r2SCAN with HSE06 band edges run on CaBi2Ta2O9 (No. 36), Mn replacing Ta (remark: further charges may be stable) finished: (+/0) charge transition level above the VBM = 0.71 eV
G0W0 from HSE06 run on stannite-type Cu2ZnGeSe4, using the r²SCAN-relaxed structure finished: calculated bandgap = 1.11 eV [observed: Cu2ZnGeSe4 (phase not stated): band gap 1.63 eV (direct)]
DFT (r2SCAN) run on Ca3CuIrO6 (No. 15) finished: modulus of the Ir atomic spin moment with SO coupling = 0.25 Bohr magnetons, net spin moment with SOC = 0.42 μB per formula unit
DFT (r2SCAN) run on LaMgIr2Ge2 (No. 164), 193Ir Mössbauer spectrum finished: Mössbauer quadrupole splitting of iridium = 3.28 mm/s, zz component of the Ir electric-field-gradient tensor in its principal axis system = 21.3 ×10²¹ V/m², asymmetry parameter η of the Ir EFG tensor = 0.00